DFT results

formula	symmetry	case	functional	electronic density of states near the Fermi level (within about 0.4 eV) [states/eV per atom]
Cu9 In2 Sc1	No. 12	neutral vacant copper site (site 3 of 3), simulation box of 36 atoms	PBEsol	0.483